Calculated properties

Calculations on tetragonal Y$_{2}$Rh$_{4}$Ga$_{3}$Al (space group P$\bar{4}$m2) with r2SCAN yield a dip position in the reflection spectrum of 600 nm and a reflectance at the dip of 53 %. Calculations on tetragonal Ca$_{5}$Mg$_{3}$ (space group P4/mmm) with r2SCAN yield a dip position in the reflection spectrum of 420 nm and a reflectance at the dip of 50 %. With r2SCAN, we obtain for trigonal Sr$_{2}$IrIn$_{6}$ (space group P$\bar{3}$m1) a dip position in the reflection spectrum of 480 nm and a reflectance at the dip of 53 %. With r2SCAN, we obtain for AgPdTe (space group F-43m) a dip position in the reflection spectrum of 620 nm and a reflectance at the dip of 13 %. With r2SCAN, we obtain for rhombohedral CaCu$_{5}$ (space group R32) a dip position in the reflection spectrum of 500 nm and a reflectance at the dip of 48 %. With r2SCAN, we obtain for BaCaIn2Sn2 (space group P-3m1) a dip position in the reflection spectrum of 660 nm and a reflectance at the dip of 39 %. Calculations on cubic Y$_{4}$Rh$_{7}$Ge$_{6}$ (space group Im$\bar{3}$m) with r2SCAN yield a dip position in the reflection spectrum of 450 nm and a reflectance at the dip of 45 %. With r2SCAN+rVV10, we obtain for tetragonal Ba$_{2}$NiBiN (space group P4/mmm) a dip position in the reflection spectrum of 500 nm and a reflectance at the dip of 34 %. Calculations on orthorhombic YAuAl$_{4}$ (space group Cmcm) with r2SCAN yield a dip position in the reflection spectrum of 720 nm and a reflectance at the dip of 59 %. With r2SCAN, we obtain for cubic Sc$_{6}$Ag$_{2}$CO (space group Fm$\bar{3}$m) a dip position in the reflection spectrum of 620 nm and a reflectance at the dip of 41 %. Calculations on tetragonal Cr$_{3}$GeN (space group P$\bar{4}$2$_{1}$m) with r2SCAN yield a dip position in the reflection spectrum of 420 nm and a reflectance at the dip of 41 %. Calculations on orthorhombic SrAuSn$_{3}$ (space group Cmmm) with r2SCAN yield a dip position in the reflection spectrum of 410 nm and a reflectance at the dip of 49 %. With r2SCAN, we obtain for LaRu2Si2N (space group I4/mmm) a dip position in the reflection spectrum of 570 nm and a reflectance at the dip of 39 %. With r2SCAN, we obtain for cubic BaIrP (space group P2$_{1}$3) a dip position in the reflection spectrum of 670 nm and a reflectance at the dip of 35 %. With r2SCAN, we obtain for CsCl-type LiHg (space group Pm-3m) a dip position in the reflection spectrum of 650 nm and a reflectance at the dip of 73 %. With r2SCAN+rVV10, we obtain for vulcanite CuTe (space group Pmmn) a dip position in the reflection spectrum of 480 nm and a reflectance at the dip of 25 %. With r2SCAN+rVV10, we obtain for monoclinic La$_{4}$AsSeS$_{2}$ (space group P2/m) a dip position in the reflection spectrum of 620 nm and a reflectance at the dip of 8 %. Calculations on monoclinic La$_{3}$Al$_{2}$Si$_{4}$ (space group C2/m) with r2SCAN yield a dip position in the reflection spectrum of 480 nm and a reflectance at the dip of 38 %. With r2SCAN, we obtain for rhombohedral Y$_{3}$MgSc$_{3}$S$_{8}$ (space group R$\bar{3}$m) a dip position in the reflection spectrum of 510 nm and a reflectance at the dip of 3 %. Calculations on tetragonal La$_{2}$Ni$_{4}$Sn$_{3}$Sb (space group P$\bar{4}$m2) with r2SCAN yield a dip position in the reflection spectrum of 440 nm and a reflectance at the dip of 37 %. With r2SCAN, we obtain for trigonal Ba$_{2}$IrIn$_{6}$ (space group P$\bar{3}$m1) a dip position in the reflection spectrum of 480 nm and a reflectance at the dip of 50 %. Calculations on orthorhombic Ca$_{2}$NiRhSn$_{2}$ (space group Pmc2$_{1}$) with r2SCAN yield a dip position in the reflection spectrum of 560 nm and a reflectance at the dip of 41 %. Calculations on tetragonal ThNi$_{2}$Sn$_{2}$ (space group P4/nmm) with r2SCAN yield a dip position in the reflection spectrum of 390 nm and a reflectance at the dip of 40 %. Calculations on cubic BaLaRh$_{4}$ (space group F$\bar{4}$3m) with r2SCAN yield a dip position in the reflection spectrum of 450 nm and a reflectance at the dip of 47 %. With r2SCAN, we obtain for rhombohedral Ca$_{3}$ScAl$_{8}$ (space group R3m) a dip position in the reflection spectrum of 720 nm and a reflectance at the dip of 52 %. Calculations on cubic Ba$_{3}$SrPd (space group Pm$\bar{3}$m) with r2SCAN yield a dip position in the reflection spectrum of 480 nm and a reflectance at the dip of 31 %. Calculations on rhombohedral Y$_{3}$MgAu$_{4}$ (space group R$\bar{3}$m) with r2SCAN yield a dip position in the reflection spectrum of 410 nm and a reflectance at the dip of 33 %. With r2SCAN, we obtain for orthorhombic La$_{6}$CuAu$_{5}$ (space group Immm) a dip position in the reflection spectrum of 750 nm and a reflectance at the dip of 54 %. Calculations on orthorhombic Ti$_{5}$C$_{4}$O (space group Immm) with r2SCAN yield a dip position in the reflection spectrum of 660 nm and a reflectance at the dip of 33 %. With r2SCAN+rVV10, we obtain for orthorhombic AgTe$_{2}$Se$_{3}$ (space group Immm) a dip position in the reflection spectrum of 690 nm and a reflectance at the dip of 70 %. With r2SCAN, we obtain for orthorhombic Ca$_{3}$Ga$_{9}$Ge$_{2}$ (space group Immm) a dip position in the reflection spectrum of 480 nm and a reflectance at the dip of 61 %. With r2SCAN, we obtain for BiAlAsO6 (space group P-31c) a dip position in the reflection spectrum of 690 nm and a reflectance at the dip of 10 %.